Computed values

According to PBE+U, rhombohedral BaSr3VO6 (space group R-3c, #167) has a theoretical gap between filled and empty bands at the mesh's k-points, which can be wider than the band gap (0 if under 0.1 eV) of 1.33 eV.
At the PBE+U level, monoclinic Cd4CoO5 (space group C2/m, #12) shows a theoretical gap between filled and empty bands at the mesh's k-points, which can be wider than the band gap (0 if under 0.1 eV) of 0.00 eV.
At the r²SCAN level, rhombohedral Cs4MgNi3F12 (space group R-3m, #166) shows a theoretical gap between filled and empty bands at the mesh's k-points, which can be wider than the band gap (0 if under 0.1 eV) of 3.02 eV.
According to PBE, orthorhombic Lu5Ni2Cd4 (space group Pbam, #55) has a theoretical gap between filled and empty bands at the mesh's k-points, which can be wider than the band gap (0 if under 0.1 eV) of 0.00 eV.
According to r²SCAN, rhombohedral LiMn11O17 (space group R3m, #160) has a theoretical gap between filled and empty bands at the mesh's k-points, which can be wider than the band gap (0 if under 0.1 eV) of 0.00 eV.
According to PBE+U, triclinic Cs2Fe2As2O9 (space group P-1, #2) has a theoretical gap between filled and empty bands at the mesh's k-points, which can be wider than the band gap (0 if under 0.1 eV) of 3.10 eV.
At the r²SCAN level, monoclinic Li2AgCrF6 (space group P21/c, #14) shows a theoretical gap between filled and empty bands at the mesh's k-points, which can be wider than the band gap (0 if under 0.1 eV) of 2.72 eV.
According to r²SCAN, monoclinic CuNiAsO4 (space group P21/c, #14) has a theoretical gap between filled and empty bands at the mesh's k-points, which can be wider than the band gap (0 if under 0.1 eV) of 0.60 eV.
According to PBE+U, tetragonal CsRb2Ni2F7 (space group I4/mmm, #139) has a theoretical gap between filled and empty bands at the mesh's k-points, which can be wider than the band gap (0 if under 0.1 eV) of 5.39 eV.
At the r²SCAN level, monoclinic Ba2NiAl3O8 (space group P21, #4) shows a theoretical gap between filled and empty bands at the mesh's k-points, which can be wider than the band gap (0 if under 0.1 eV) of 1.68 eV.
At the PBE+U level, orthorhombic ScAgCrO4 (space group Imma, #74) shows a theoretical gap between filled and empty bands at the mesh's k-points, which can be wider than the band gap (0 if under 0.1 eV) of 0.00 eV.
According to PBE+U, Sr2Ni3O5 (space group Immm) has a theoretical gap between filled and empty bands at the mesh's k-points, which can be wider than the band gap (0 if under 0.1 eV) of 1.44 eV.
According to PBE, orthorhombic YMnNi (space group Pnma, #62) has a theoretical gap between filled and empty bands at the mesh's k-points, which can be wider than the band gap (0 if under 0.1 eV) of 0.00 eV.
According to PBE+U, cubic Eu4PdGa12 (space group Im-3m, #229) has a theoretical gap between filled and empty bands at the mesh's k-points, which can be wider than the band gap (0 if under 0.1 eV) of 0.00 eV.
According to PBE, Fe3NiAs8 (space group P2/m) has a theoretical gap between filled and empty bands at the mesh's k-points, which can be wider than the band gap (0 if under 0.1 eV) of 0.00 eV.
According to PBE+U, rhombohedral Cs2TlVF6 (space group R-3m, #166) has a theoretical gap between filled and empty bands at the mesh's k-points, which can be wider than the band gap (0 if under 0.1 eV) of 2.62 eV.